Simulation summary

compound, symmetry, method, result
monoclinic KPbSe2Tl, C2/m, r2SCAN+rVV10, field gradient Vzz (Pb) -11.5 ×10²¹ V/m²; field gradient's asymmetry (Pb) 0.71
orthorhombic B2CrTa, Amm2, r2SCAN, field gradient Vzz (Ta) 3.96 ×10²¹ V/m²; field gradient's asymmetry (Ta) 0.07; quadrupole coupling size (Ta) 304 MHz; highest NQR line (Ta) 65.0 MHz; field gradient Vzz (Cr) -2.35 ×10²¹ V/m²; field gradient's asymmetry (Cr) 0.49